First-principles data

When the reaction B(C2H5)3(g) → B(C2H5)2* + C2H5* (dissociative adsorption; B(C2H5)2 goes to the N atom and C2H5 to the Al atom) at two top atoms that face each other across a trough (bare Al and bare N) on clean (10$\bar{1}$0)-oriented AlN surface (periodic cell with a 1.23 nm² cross section) is calculated with r²SCAN+rVV10, the TS bond length of the new B-N bond is 1.55 Å, the TS bond length of the new C-Al bond is 2.14 Å, the TS bond length of the scissile B-C bond is 2.21 Å and the TS imaginary frequency (lower bound) is 234 cm^-1.